First-principles data

Compound & Case & Theory & Remark & Energy difference from the polar Pca2_1 film, E − E$_{film}$(Pca2_1) [meV per formula unit] \\
\hline
P42/nmc tetragonal Hf$_{0.5}$Zr$_{0.5}$O$_2$ containing 6.25% germanium on the metal sites & in-plane lattice fixed to the polar phase's (111) plane at 0% biaxial strain, most stable orientation of this phase, one Hf$_{15}$Zr$_{15}$Ge$_2$O$_{64}$ special quasirandom structure & HSE06 on r2SCAN+rVV10 geometries & the same calculation in r2SCAN+rVV10 missed its lab check & 4.9 \\
t-Hf$_{0.5}$Zr$_{0.5}$O$_2$:Mg (P42/nmc) with 3.12% Mg on the cation sublattice and 1.56% charge-compensating V_O on the O sublattice & in-plane lattice fixed to the polar phase's (111) plane at +3% biaxial strain, most stable orientation of this phase, one Zr$_{16}$Hf$_{15}$MgO$_{63}$ special quasirandom structure & HSE06 on r2SCAN+rVV10 geometries & the same calculation in r2SCAN+rVV10 missed its lab check; the tetragonal cell is distorted, and is tetragonal only on average & -3.1 \\
P42/nmc tetragonal ZrO$_2$ containing 6.25% titanium on the metal sites & in-plane lattice fixed to the polar phase's (111) plane at +1% biaxial strain, most stable orientation of this phase, one Zr$_{30}$Ti$_2$O$_{64}$ special quasirandom structure & r2SCAN & the same calculation in r2SCAN+rVV10 missed its lab check & 15.7 \\
tetragonal-phase ZrO$_2$ with space group P42/nmc & lattice-matched to the polar phase's (001) plane under 0% biaxial strain, in its own preferred orientation by energy & LDA & the same calculation in r2SCAN+rVV10 missed its lab check & 22.7 \\
vacancy-compensated Sr-doped Pca2₁ HfO$_2$, Sr on 3.12% of cation sites and vacancies on 1.56% of O sites & in-plane lattice fixed to the polar phase's (111) plane at -2% biaxial strain, most stable orientation of this phase, one Hf$_{31}$SrO$_{63}$ special quasirandom structure & HSE06 on r2SCAN+rVV10 geometries & not checked against measurements & 0.0 \\
t-ZrO$_2$:Mg (P42/nmc) with 3.12% Mg on the cation sublattice and 1.56% charge-compensating V_O on the O sublattice & in-plane lattice fixed to the polar phase's (111) plane at +3% biaxial strain, most stable orientation of this phase, one Zr$_{31}$MgO$_{63}$ special quasirandom structure & PBEsol & the same calculation in r2SCAN+rVV10 missed its lab check; the polar phase is strongly distorted; the tetragonal cell is distorted, and is tetragonal only on average & -12.3 \\
monoclinic ZrO$_2$, space group P21/c, with Y on 6.25% and Ta on 6.25% of cation sites & in-plane lattice fixed to the polar phase's (001) plane at 0% biaxial strain, most stable orientation of this phase, one Zr$_{28}$Y$_2$Ta$_2$O$_{64}$ special quasirandom structure & r2SCAN & not checked against measurements & -37.7 \\
polar orthorhombic (Pca21) HfO2 with uncompensated vacancies on 1.56% of the O sites & clamped to the polar phase's (001) plane at +2% biaxial strain, in its own lowest orientation, Hf32O63 cell & PBEsol & not checked against measurements & -9.7 \\
vacancy-compensated Mg-doped Pca2₁ HfO$_2$, Mg on 3.12% of cation sites and vacancies on 1.56% of O sites & in-plane lattice fixed to the polar phase's (001) plane at +1% biaxial strain, most stable orientation of this phase, one Hf$_{31}$MgO$_{63}$ special quasirandom structure & LDA & not checked against measurements & -5.6 \\
polar orthorhombic (Pca21) HfO2 with Ca on 3.12% of the cation sites and compensating vacancies on 1.56% of the O sites & clamped to the polar phase's (001) plane at -3% biaxial strain, in its own lowest orientation, one quasi-random Hf31CaO63 cell & r2SCAN+rVV10 & not checked against measurements & -64.2 \\
calcium-doped Hf$_{0.5}$Zr$_{0.5}$O$_2$, antipolar orthorhombic phase (Pbca), 3.12% of cation sites doped, 1.56% of oxygen sites vacant as compensation & in-plane lattice fixed to the polar phase's (001) plane at -1% biaxial strain, most stable orientation of this phase, one Zr$_{16}$Hf$_{15}$CaO$_{63}$ special quasirandom structure & HSE06 on r2SCAN+rVV10 geometries & not checked against measurements & -15.2 \\
polar orthorhombic (Pca21) HfO2 with Al on 6.25% of the cation sites and compensating vacancies on 1.56% of the O sites & clamped to the polar phase's (001) plane at +2% biaxial strain, in its own lowest orientation, one quasi-random Hf30Al2O63 cell & r2SCAN+rVV10 & not checked against measurements & -13.6 \\
monoclinic (P21/c) Hf0.5Zr0.5O2 & clamped to the polar phase's (111) plane at +1% biaxial strain, in its own lowest orientation, one quasi-random Hf16Zr16O64 cell & r2SCAN+rVV10 & not checked against measurements & 22.5 \\
vacancy-compensated Gd-doped Pca2₁ ZrO$_2$, Gd on 6.25% of cation sites and vacancies on 1.56% of O sites & in-plane lattice fixed to the polar phase's (111) plane at -1% biaxial strain, most stable orientation of this phase, one Zr$_{30}$Gd$_2$O$_{63}$ special quasirandom structure & PBEsol & not checked against measurements & -0.7 \\
monoclinic (P21/c) HfO2 & clamped to the polar phase's (001) plane at -1% biaxial strain, in its own lowest orientation & RPA@r2SCAN on r2SCAN+rVV10 geometries & not checked against measurements & -34.5 \\
monoclinic P21/c Hf$_{0.5}$Zr$_{0.5}$O$_2$ doped with 6.25% Ti on the cation sites & in-plane lattice fixed to the polar phase's (111) plane at +1% biaxial strain, most stable orientation of this phase, one Hf$_{15}$Zr$_{15}$Ti$_2$O$_{64}$ special quasirandom structure & PBEsol & not checked against measurements & 12.2 \\